Calculated properties

Q: What does transition-state theory on HSE06-D3(BJ)//r2SCAN+rVV10 with a ωB97M-V cluster correction give for the etch step (*Si)(*SiH)2SiH + CF2(g) → (*SiH)2SiH-CF2-*Si (CF2 inserting into the Si-Si back bond) on Si(110):H (1 H per top Si) (in-plane cell area of 1.25 nm²) (remark: r2SCAN+rVV10 missed its lab check on barriers)?
A: The decadic logarithm of the barrier-crossing frequency per vacant site in s⁻¹ from the gas at 1 Torr and 25 °C is -27.9, the decadic logarithm of the barrier-crossing frequency per vacant site in s⁻¹ from the gas at 1 Torr and 250 °C is -15.4, the decadic logarithm of the barrier-crossing frequency per vacant site in s⁻¹ from the gas at 1 Torr and 600 °C is -8.6 and the log base 10 of the per-second reaction rate constant of the adsorbed species at 25 °C is -19.8.